Simulation summary

Task: estimate the r2SCAN on HSE06 geometries result for O on C's site next to a vacancy of Si in 4H-SiC (P63mc) (4H polytype, charge -1, spin 1/2, on the hexagonal site of C and the quasi-cubic site of Si, about C1 symmetry, nucleus: C with 3 Si at 1.83 to 1.84 Å, with the most spin) (remark: in a test radical the isotropic part was over 25% off the all-electron value).
Answer: isotropic ¹³C hyperfine coupling constant 160 MHz and b(¹³C) (where A∥ = a + 2b) 58.1 MHz